DFT results

Q: What does r²SCAN+rVV10 give for magnesium-doped wurtzite ZnO (16.7% of cation sites) ((0001) growth plane, +3% biaxial strain, disorder represented by a single quasi-random Zn$_{40}$Mg$_8$O$_{48}$ supercell) (remark: not checked against measurements)?
A: The ε$_⊥$(0) relative to c at fixed strain is 8.43 and the static dielectric constant along c at fixed strain is 9.93.